First-principles data

- Ta₂Ni₃S₈ (Pbam): AMSET without the carriers' screening of phonons (r2SCAN's bands fitted to HSE06's, with spin-orbit coupling) POP share of the total hole scattering rate at 300 K (pure crystal) 84 %, AMSET p-type PF_best/PF_worst at 300 K and the optimal doping for the best axis 68.8, peak thermoelectric power factor (PF) for holes along the most favorable axis calculated with AMSET at 300 K 38.1 μW/(cm K²), hole conductivity σp from AMSET (10¹⁹ holes/cm³, 300 K) 35 S/cm, hole mobility at p = 10¹⁹ cm⁻³ and 300 K (AMSET) 22 cm²/(V s)
- ordered CdSn₀.₅Ge₀.₅P₂ (I4̄): AMSET without the carriers' screening of phonons (r2SCAN's bands fitted to HSE06's, with spin-orbit coupling) POP share of the total hole scattering rate at 300 K (pure crystal) 93 %, AMSET p-type PF_best/PF_worst at 300 K and the optimal doping for the best axis 1.1, peak thermoelectric power factor (PF) for holes along the most favorable axis calculated with AMSET at 300 K 18.3 μW/(cm K²), hole conductivity σp from AMSET (10¹⁹ holes/cm³, 300 K) 159 S/cm, hole mobility at p = 10¹⁹ cm⁻³ and 300 K (AMSET) 99 cm²/(V s)
- rhombohedral bismuth telluride (R3̄m), temperature: 300, bands: hse06, carriers: holes, doping: 19: AMSET without the carriers' screening of phonons (r2SCAN's bands fitted to HSE06's, with spin-orbit coupling) POP share of the total hole scattering rate at 300 K (pure crystal) 85 %, intrinsic hole–polar-phonon scattering rate at 300 K 50.6 per ps, hole conductivity σp from AMSET (10¹⁹ holes/cm³, 300 K) 215 S/cm, AMSET thermopower at 300 K for 10¹⁹ cm⁻³ hole doping 220 μV K⁻¹
- chalcopyrite CdGeP2 (I-42d): AMSET without the carriers' screening of phonons (r2SCAN's bands fitted to HSE06's, with spin-orbit coupling) POP share of the total hole scattering rate at 300 K (pure crystal) 95 %, AMSET p-type PF_best/PF_worst at 300 K and the optimal doping for the best axis 1.2, peak thermoelectric power factor (PF) for holes along the most favorable axis calculated with AMSET at 300 K 14.0 μW/(cm K²), hole conductivity σp from AMSET (10¹⁹ holes/cm³, 300 K) 220 S/cm, hole mobility at p = 10¹⁹ cm⁻³ and 300 K (AMSET) 137 cm²/(V s)
- AgMg2InTe4 (I-42m): AMSET without the carriers' screening of phonons (r2SCAN's bands fitted to HSE06's, with spin-orbit coupling) POP share of the total hole scattering rate at 300 K (pure crystal) 92 %, AMSET p-type PF_best/PF_worst at 300 K and the optimal doping for the best axis 1.1, peak thermoelectric power factor (PF) for holes along the most favorable axis calculated with AMSET at 300 K 8.2 μW/(cm K²), hole conductivity σp from AMSET (10¹⁹ holes/cm³, 300 K) 50 S/cm, hole mobility at p = 10¹⁹ cm⁻³ and 300 K (AMSET) 31 cm²/(V s)
- In₂GeS (I4̄2d): AMSET without the carriers' screening of phonons (r2SCAN's bands fitted to HSE06's, with spin-orbit coupling) POP share of the total hole scattering rate at 300 K (pure crystal) 87 %, AMSET p-type PF_best/PF_worst at 300 K and the optimal doping for the best axis 1.3, peak thermoelectric power factor (PF) for holes along the most favorable axis calculated with AMSET at 300 K 34.3 μW/(cm K²), hole conductivity σp from AMSET (10¹⁹ holes/cm³, 300 K) 39 S/cm, hole mobility at p = 10¹⁹ cm⁻³ and 300 K (AMSET) 24 cm²/(V s)
- BaCu₂O₂ (I4₁/amd): AMSET without the carriers' screening of phonons (r2SCAN's bands fitted to HSE06's, with spin-orbit coupling) POP share of the total hole scattering rate at 300 K (pure crystal) 99 %, AMSET p-type PF_best/PF_worst at 300 K and the optimal doping for the best axis 5.6, peak thermoelectric power factor (PF) for holes along the most favorable axis calculated with AMSET at 300 K 2.5 μW/(cm K²), hole conductivity σp from AMSET (10¹⁹ holes/cm³, 300 K) 4 S/cm, hole mobility at p = 10¹⁹ cm⁻³ and 300 K (AMSET) 3 cm²/(V s)